Crystal; Space group; Functional; Result
orthorhombic Al3LaRu2; Cmcm; DFT (r2SCAN); "Ru–Al nearest-neighbor distance 2.48 angstrom; La–Al nearest-neighbor distance 3.10 angstrom"
Sr3Pd2Sn9; Immm; DFT (r2SCAN); "Pd–Sn nearest-neighbor distance 2.81 angstrom; Sn–Sn nearest-neighbor distance 3.02 angstrom; Sr–Sn nearest-neighbor distance 3.41 angstrom"
BaSrRu2O8; R-3; DFT (r2SCAN); "Ru–O nearest-neighbor distance 1.77 angstrom; Sr–O nearest-neighbor distance 2.53 angstrom; Ba–O nearest-neighbor distance 2.87 angstrom"
rhombohedral Rb3S8U3Zr; R-3m; r2SCAN+rVV10; "Zr–S nearest-neighbor distance 2.63 angstrom; U–S nearest-neighbor distance 2.79 angstrom; Rb–S nearest-neighbor distance 3.28 angstrom"
Pd3AgHg2; Cmmm; DFT (r2SCAN); "Pd–Hg nearest-neighbor distance 2.78 angstrom; Pd–Ag nearest-neighbor distance 2.83 angstrom"
monoclinic As4CaLa2Zr; P2/m; r2SCAN+rVV10; "Zr–As nearest-neighbor distance 2.79 angstrom; Ca–As nearest-neighbor distance 2.93 angstrom; La–As nearest-neighbor distance 2.99 angstrom"
MgNi5B2; Immm; DFT (r2SCAN); "Ni–B nearest-neighbor distance 1.98 angstrom; Mg–Ni nearest-neighbor distance 2.72 angstrom"
tetragonal AgPt2Zr; P4/mmm; DFT (r2SCAN); "Pt–Ag nearest-neighbor distance 2.84 angstrom; Zr–Pt nearest-neighbor distance 2.84 angstrom"
orthorhombic Pd3S8V2; Pbam; DFT (r2SCAN); "Pd–S nearest-neighbor distance 2.31 angstrom; V–S nearest-neighbor distance 2.32 angstrom"
tetragonal As2MnPd7Sb2; I4/mmm; DFT (r2SCAN); "Pd–As nearest-neighbor distance 2.44 angstrom; Pd–Sb nearest-neighbor distance 2.68 angstrom; Mn–Pd nearest-neighbor distance 2.75 angstrom"
Mg8Au2Al; Imm2; DFT (r2SCAN); "Mg–Au nearest-neighbor distance 2.76 angstrom; Mg–Al nearest-neighbor distance 2.87 angstrom; Mg–Mg nearest-neighbor distance 2.92 angstrom"
trigonal Ga2Rh3Zn; P-3m1; DFT (r2SCAN); "Rh–Ga nearest-neighbor distance 2.56 angstrom; Rh–Zn nearest-neighbor distance 2.59 angstrom"